Computed values

formula & space group & theory & volume [Å³/atom] \\
\hline
Ti2GeO2 & Pmmn & PBEsol & 11 \\